DFT results

compound, symmetry, theory, shear modulus G [GPa], Young's modulus E [GPa], Poisson's ratio, volumetric mass density [g cm⁻³], B [GPa], universal anisotropy index (5G_V/GR + KV/KR − 6), measured
LaMoO4F, P21/c, DFT (r2SCAN), 26.0, 69.6, 0.34, 4.70, 70.0, 0.47, -
Tb3Al, Pm-3m, DFT (r2SCAN), 35.4, 86.3, 0.22, 7.77, 51.3, 0.18, -
Ca2MgRh2, P4/mbm, DFT (r2SCAN), 31.4, 81.0, 0.29, 4.86, 64.7, 0.16, -
Y2PdSi, Amm2, DFT (r2SCAN), 39.3, 102, 0.30, 5.75, 86.5, 0.59, -
SrAuZn2Sn, I4mm, DFT (r2SCAN), 24.1, 64.3, 0.33, 7.83, 64.2, 0.66, -
Sr2PdCu, P21/m, DFT (r2SCAN), 18.9, 48.1, 0.27, 5.17, 34.7, 0.37, -
PdCu4Si, C2/m, DFT (r2SCAN), 41.8, 116, 0.39, 8.82, 168, 8.3, -
ScMgAu4Zn2, R-3m, DFT (r2SCAN), 23.6, 66.4, 0.40, 12.1, 115, 3.4, -
PtTeSe, P3m1, r2SCAN+rVV10, 35.4, 88.4, 0.25, 9.82, 45.1, 3.1, -
Ti2NiP2, P63/mmc, DFT (r2SCAN), 82.2, 212, 0.29, 5.17, 159, 0.31, -
Ti5Ru4Ga, P4/mmm, DFT (r2SCAN), 99.1, 255, 0.29, 8.11, 200, 0.16, -
La5As4Se, Immm, r2SCAN+rVV10, 43.9, 110, 0.25, 6.11, 73.0, 1.0, -
GaGe4V20S40, I-4, DFT (r2SCAN), 46.4, 113, 0.22, 3.79, 66.5, 0.11, -
Rh2CuGa, P4/mmm, DFT (r2SCAN), 75.2, 202, 0.34, 10.8, 215, 1.7, -
YNiAl, Pnma, DFT (r2SCAN), 37.9, 101, 0.33, 5.36, 98.9, 0.76, -
C6H24B2CrN2, C2/c, r2SCAN+rVV10, 5.8, 14.7, 0.28, 1.19, 10.8, 0.74, -
Ba2BiAs2, Immm, r2SCAN+rVV10, 19.7, 51.6, 0.31, 6.69, 45.1, 1.5, -
C, Fd-3m, DFT (r2SCAN), 548, 1171, 0.07, 3.54, 451, 0.03, "shear modulus 536 GPa (diamond, isotropic-solid value), Young's modulus 1100 GPa (diamond, bulk), Poisson's ratio 0.07 (diamond, CVD), density 3.51 g/cm³ (diamond, type IIa), bulk modulus 442 GPa (cubic, 298 K)"
Au7P10I, P-31m, DFT (r2SCAN), 40.8, 107, 0.31, 8.03, 89.8, 1.9, -
Y5CoTe4, I4/m, r2SCAN+rVV10, 35.0, 86.7, 0.24, 5.94, 55.0, 0.43, -
CaCu2Ga2, I4/mmm, DFT (r2SCAN), 33.4, 87.7, 0.31, 5.83, 77.9, 0.54, -
In3PS3, Pmn21, r2SCAN+rVV10, 14.8, 38.6, 0.30, 4.27, 32.1, 3.3, In3PS3 (cubic): density 4.99 g/cm³
MnFeAl2, Cmmm, DFT (r2SCAN), 80.2, 197, 0.23, 5.11, 119, 1.4, -
Ti8Bi2Te, C2/m, DFT (r2SCAN), 50.2, 129, 0.29, 7.46, 101, 0.84, -
Ba3Rh4Cu2, C2/m, DFT (r2SCAN), 23.3, 62.8, 0.35, 7.55, 67.1, 2.2, -
SrPd3Ga2, P6/mmm, DFT (r2SCAN), 53.0, 137, 0.29, 8.20, 109, 0.07, -
LaIrSn2, Immm, DFT (r2SCAN), 39.9, 106, 0.32, 9.63, 100, 1.1, -
SrAu2O4, I41/a, DFT (r2SCAN), 45.1, 119, 0.32, 9.22, 105, 0.99, -
C2H6ONCl, P21/m, r2SCAN+rVV10, 6.5, 17.3, 0.34, 1.49, 14.1, 4.7, -
Sr2Pt3CuSi4, P-4m2, DFT (r2SCAN), 48.9, 129, 0.32, 8.58, 119, 0.54, -
Y2Co3NiGe4, P-4m2, DFT (r2SCAN), 50.5, 135, 0.34, 7.46, 136, 0.66, -
Ca4GaSb, P4/mmm, DFT (r2SCAN), 22.0, 53.9, 0.22, 2.89, 32.5, 0.26, -